With r2SCAN + Boltzmann transport with a constant mean free path, we obtain for Ti$_{8}$C$_{5}$ (R$\bar{3}$m) (r2SCAN structure) (remark: not checked against measurements) a transverse Lorentz-force magnetoresistance Δρ/ρ (mean over three axes, B × MFP = 100 T nm) of 4.8 %, a transverse Lorentz-force magnetoresistance Δρ/ρ (mean over three axes, B × MFP = 1000 T nm) of 100 %, a three-axis-averaged longitudinal orbital magnetoresistance at Bλ = 100 T·nm of 2.4 % and a three-axis-averaged longitudinal orbital magnetoresistance at Bλ = 1000 T·nm of 41 %.
With r2SCAN molecular dynamics, we obtain for one impact of a neutral 35 eV Ar atom on bare (100) face of Si with tilted dimers in p(2×2) periodicity (incident along the normal, aimed at a point 0.1 Å from the highest Si atom, on a line that passes 0.10 Å from Si at the top and 1.82 Å from Si 1.4 Å below the top, slab at 0 K) (remark: not checked against measurements; one trajectory, not a mean) a number of the slab's bonds left broken (between the atoms that remain, after relaxing) of 11 and a number of new bonds in the slab (between the atoms that remain, after relaxing) of 18.
Calculations on an O atom (bonded to 1 Ga and 2 Zn; to 2 Ga and 1 Zn without the defect; 1.51 Å from the defect) at interstitial H (charge -1; as a hydroxyl; nearest metals Ga at 2.2 Å, Ga at 2.4 Å, Zn at 2.4 Å, Zn at 2.6 Å and Zn at 2.7 Å) in amorphous gallium zinc oxide with an atomic Ga:Zn ratio of 1:1 with LAK on r2SCAN geometries (remark: such values missed their lab check; a learned potential made the glass; metals trap two of the electrons, and in HSE06 such forms are almost never as stable as charge +1; includes a lasting rearrangement of the glass) yield a nuclear quadrupole coupling constant C_Q of ¹⁷O of -2.79 MHz.
With rev-vdW-DF2, we obtain for the reaction Al(N(CH3)2)2* + TiI4* → Al(N(CH3)2)2I* + TiI3* on Al-terminated Al3Ti(110) (remark: this method puts whole depositions too far uphill) a ΔE of reaction with adsorbates at infinite separation of -0.25 eV.
With RPBE, we obtain for L12 ScPd$_{3}$ (remark: not checked against measurements) a ballistic conductance per unit area across the (001) plane of 0.562 ×10¹⁵ S/m², a ballistic conductance per unit area across the (110) plane of 0.608 ×10¹⁵ S/m², a ballistic conductance per unit area across the (111) plane of 0.639 ×10¹⁵ S/m² and an average Sharvin conductance per unit area over all plane orientations of 0.607 ×10¹⁵ S/m².
Calculations on the gas-phase reaction SnH3Ph → SnH3 + Ph with PBE0-D3(BJ) yield a Sn-C bond distance to the departing ligand in the reactant complex of 2.133 Å, a total Wiberg-Mayer bond order to the dissociating ligand of 0.89, a relaxed force constant of the bond that breaks of 228 N/m, a q$_{Bader}$(leaving ligand) in the reactant of -0.39 e and a bond snapping energy (electronic, unrelaxed fragments) of 335 kJ mol⁻¹.
With r2SCAN, we obtain for W substituting for Al at the (101)[010] symmetric tilt grain boundary in θ-CuAl2 (one solute atom per 0.92 nm²) (remark: not checked against measurements; a lower structure of the clean boundary exists) a solute-induced change in the work of separation per solute atom in the Rice-Wang model, lowest-energy site on either fracture surface (negative = embrittling) of 0.33 eV, a change in work of separation per area, solute in the most favourable surface site on either side of the fracture of 0.06 J m⁻² and a surface segregation energy from a substitutional site in bulk CuAl$_{2}$, solute at its most stable site on either fracture surface (negative if bound) of 0.14 eV.
Calculations on an In atom (bonded to 6 O; 3.69 Å from the defect) at an O vacancy (charge +2; the missing O was bonded to 1 In, 1 Ga and 1 Zn; nearest metals Zn at 2.0 Å, Ga at 2.5 Å, In at 2.5 Å, Zn at 3.2 Å and Ga at 3.6 Å) in amorphous In-Ga-Zn oxide (In:Ga:Zn = 4:2:3) with LAK on r2SCAN geometries (remark: such values missed their lab check, which had only other elements; a learned potential made the glass) yield a C_Q(¹¹⁵In) of 219 MHz.
With transition-state theory on ωB97M-V//r2SCAN+rVV10, we obtain for the reaction O-H* + O-BCl2* → (O)2BCl* + HCl (later ligand exchange; following O-H* + BCl3 → O-BCl2* + HCl; the grafted B is bonded to one O and one OH of the surface) on amorphous SiO$_{2}$ with 4.1 OH groups per square nanometer (1.45 nm² cell) (remark: r2SCAN+rVV10 missed its lab check on barriers; one patch of a glass that a learned potential made) a log10(k/s⁻¹) at 100 °C of 5.0, a log10(k/s⁻¹) at 200 °C of 6.7, a log10(k/s⁻¹) at 300 °C of 7.7 and a log10(k/s⁻¹) at 400 °C of 8.5.
Calculations on electron-impact ion-pair formation from gas-phase BH$_{2}$(NH$_{2}$) giving BH(NH$_{2}$)⁺ and H⁻ with ωB97M-V//ωB97X-D3(BJ) (remark: not checked against measurements) yield a reaction threshold energy from thermochemistry at 0 K of 10.57 eV.
Calculations on the gas-phase dissociative electron attachment e⁻ + IrCp(C2Me2) → Ir(C2Me2)⁻ + Cp (C2Me2: 2-butyne) with B2GP-PLYP-D3(BJ)//ωB97X-D3(BJ) (remark: not checked against measurements; a ground state's spin is unsure) yield a reaction threshold energy from thermochemistry at 0 K of 4.46 eV.
With r2SCAN+rVV10, we obtain for the reaction SiH2* → SiH* + H* (further dissociation; following SiH4 → SiH3* + H* and then SiH3* → SiH2* + H*; the grafted Si is bonded to three Ru of the surface) on clean (0001) surface of Ru (1.01 nm² cell) (remark: not checked against measurements; a ligand had already left the adsorbed group, unlike in the equation; the starting fragment isn't quite the equation's) a net energy change on reaction, ΔE of 0.18 eV and an energy of reaction to the product, lowest-energy site found of -0.02 eV.
Calculations on gaseous SnF4(NH3) (name: amminetetrafluorotin) with ωB97X-D3(BJ) yield a largest angle subtended at Sn by F and N of 180 degrees.
Calculations on the elementary step N$_{2}$H$_{4}$* → NH$_{2}$NH* + H* on O-covered Mo(110) with 8.0 preadsorbed O atoms per nm² (1.12 nm² cell) with r2SCAN+rVV10//rev-vdW-DF2 (remark: not checked against measurements) yield a ΔE of reaction with adsorbates at infinite separation of -0.85 eV.
Calculations on single Mg atom on freestanding 1T-TiS$_{2}$ monolayer with one S vacancy in the top S layer with rev-vdW-DF2 on r2SCAN+rVV10 geometries (remark: the same calculation in r2SCAN+rVV10 missed its lab check) yield a transition-state energy for penetration relative to the free atom of -0.05 eV and a ΔE$_{TS}$ for passing through the sheet (ref. adatom on pristine sheet) of 2.38 eV.
With r2SCAN+rVV10, we obtain for the reaction [C2H5O]* + Ru(dmbd)(CO)3 → [C2H5O]Ru(dmbd)(CO)2* + CO (Ru(dmbd)(CO)3 = tricarbonyl(2,3-dimethylbutadiene)ruthenium) at a full inhibitor layer of ethanol (bound by EtOH → C2H5O* + ½ H2; 6.7 per nm²), less one molecule per cell, on clean TiN(100) (1.78 nm² cell) (remark: an unconfirmed saddle) a reacting Ru···O separation at the transition state of 3.06 Å and a reacting Ru···C separation at the transition state of 2.82 Å.
With ωB97M-V//ωB97X-D3(BJ), we obtain for gaseous GaMe(CH2SiMe3) (name: methyl(trimethylsilylmethyl)gallium) (remark: not checked against measurements) an adiabatic electron affinity of 1.19 eV.
Calculations on a Si dangling bond (backed by two Ge and one Si) near the interface of HfO2/SiO2 on Si0.75Ge0.25(001) strained to Si (0.6 Å into the Si0.75Ge0.25 from interface 4, the lower (001) face of Si0.75Ge0.25 against SiO2, total charge 0, reaction: Si• + H2 → Si-H + H) with HISS (remark: one path at one site in one model; the released atom ends up bonded, not free; an end point may not be fully relaxed; more than one step, with one saddle converged; the path dips below its end; the same calculation in HSE06 missed its lab check) yield a reverse reaction barrier of 0.39 eV.
Calculations on the gas-phase ion-pair formation e⁻ + Mo(cod)(CO)2 → Mo(cod)(CO)⁻ + CO⁺ + e⁻ (cod: 1,5-cyclooctadiene) with ωB97M-V//ωB97X-D3(BJ) (remark: not checked against measurements) yield a reaction threshold energy from thermochemistry at 0 K of 15.11 eV.
With HSE06 + a hydrogenic model with r2SCAN's band mass, we obtain for the zinc interstitial in alpha-Ga$_{2}$O$_{3}$ (R$\bar{3}$c) (remark: a lower state may be missing; the host's gap may be too narrow; this method missed its lab check) a (2+/1+) double donor level above the valence band of 4.57 eV, a (2+/1+) double donor level below the conduction band of 0.07 eV, a (1+/0) donor level above the valence band of 4.62 eV and a (1+/0) donor level below the conduction band of 0.02 eV.
With B3LYP-D4/C-PCM, we obtain for the second intermediate in the aqueous cleavage of the B-N bond of B(OH)2-NHSiH3 (a cluster model of SiBN) by water (helped by H3PO4) (3 further explicit waters, etchant at 1 mol/L, associative path; at this point: adduct) a B–N(leaving group) distance of 1.638 Å.
With r2SCAN+rVV10, we obtain for wurtzite-type GaN with calcium substituted on 4.17% and tantalum on 2.08% of the cation sites (stress-free, one quasi-random Ga45Ca2TaN48 cell) (remark: this method missed its lab check) an ε$_{∞}$,⊥ of 5.51 and a high-frequency relative permittivity ε$_{∞}$ along c of 5.68.
With r2SCAN+rVV10, we obtain for Cl-covered InP(110) at a coverage of 10.9 Cl atoms/nm², starting from the clean surface (1.47 nm² cell) (remark: a rebuilt layer, which a real surface needn't reach; this method missed its lab check on level shifts) a highest occupied energy level in the top half of the slab with respect to vacuum of -6.35 eV and a LUMO level of the upper half of the slab relative to vacuum of -4.59 eV.
Calculations on the gas-phase dissociative electron attachment e⁻ + SiH2(tBu) → SiH2⁻ + tBu with ωB97M-V//ωB97X-D3(BJ) (remark: not checked against measurements) yield a reaction threshold energy from thermochemistry at 0 K of 1.25 eV.
With r2SCAN, we obtain for a Zn atom (bonded to 4 O; 3.22 Å from the defect) at interstitial H (charge -1; as a hydroxyl; nearest metals Zn at 2.5 Å, Zn at 2.7 Å, Zn at 2.8 Å, Ga at 2.9 Å and Ga at 3.0 Å) in amorphous gallium zinc oxide with an atomic Ga:Zn ratio of 1:2 (remark: not checked against measurements; a learned potential made the glass; it may ionize in a larger cell; metals trap two of the electrons, and in HSE06 such forms are almost never as stable as charge +1; without the cell's charged background, about 0.2 eV higher per unit of positive charge; with the core hole its sign may differ) a Zn 1s BE shift (initial state only) vs. mean Zn BE of the defect-free film of -0.42 eV and an initial-state chemical shift of the Zn 1s XPS binding energy from the same atom's defect-free value of -0.25 eV.
Calculations on an isolated Rh adatom on H-terminated Ge(100)-(2×1) (one H per dimer atom) (including any reaction with the surface) with r2SCAN+rVV10 (remark: this method missed its lab check; it reacts with the surface, and a lower structure may well be missing) yield an E$_{bind}$ vs. free atom (> 0 if bound) of 3.91 eV.
With r2SCAN+rVV10//rev-vdW-DF2, we obtain for the reaction COH* → CO* + H* on Al-terminated γ-TiAl(110) (remark: the same calculation in rev-vdW-DF2 missed its lab check; the slab's lower magnetic state isn't used) an energy barrier for the surface reaction from the adsorbed initial state of 0.79 eV.
Calculations on the O PKA in HfO$_{2}$ (monoclinic baddeleyite structure, axes a < b < c, β = 99°, bonded to 4 Hf, 192-atom cell at 0 K, kicked about 3° off [-100], 43° from pointing at a bonded neighbour, on a line that passes 1.2 Å from the O atom 2.2 Å ahead, one trajectory after a recoil of 20.6 eV) with r2SCAN molecular dynamics (remark: may be off, as a trajectory didn't conserve energy well) yield a potential energy increase ΔU with respect to the ideal lattice after 2.88 fs of 1.49 eV, a potential energy increase ΔU with respect to the ideal lattice after 3.62 fs of 2.44 eV, a potential energy increase ΔU with respect to the ideal lattice after 5.99 fs of 6.59 eV, a potential energy increase ΔU with respect to the ideal lattice after 8.77 fs of 10.01 eV, a potential energy increase ΔU with respect to the ideal lattice after 13.15 fs of 9.43 eV and a potential energy increase ΔU with respect to the ideal lattice after 19.08 fs of 10.90 eV.
Calculations on wz-Ga$_{0.75}$Sc$_{0.25}$N with a cation-site In concentration of 8.33% (stress-free, one quasi-random Ga32Sc12In4N48 cell) with LDA (remark: not checked against measurements) yield a longitudinal wave velocity along the c axis at constant electric displacement of 7.06 km/s.
With transition-state theory on PBE0-D3(BJ), we obtain for the gas-phase reaction TiCp(NMe2)3 + NH3 → TiCp(NH2)(NMe2)2 + HNMe2 (remark: not checked against measurements; the barrier from the reactants' complex may be much higher) a log10 of the pseudo-first-order rate constant in s⁻¹ at 100 Pa of co-reactant and 200 °C of -6.4, a log10 of the pseudo-first-order rate constant in s⁻¹ at 100 Pa of co-reactant and 300 °C of -5.0 and a log10 of the pseudo-first-order rate constant in s⁻¹ at 100 Pa of co-reactant and 400 °C of -4.0.
Calculations on the gas-phase reaction Zn(iPr)2 + HF → Zn(iPr)F + C3H8 with CCSD(T)//PBE0-D3(BJ) (remark: not checked against measurements) yield an enthalpy change of the reaction at 298 K of -112.9 kJ mol⁻¹.
Calculations on the oxygen interstitial in zinc-blende AlAs (charge -2) with PBEsol yield a direction-independent on-site spring constant k of oxygen of 9.5 eV/Å².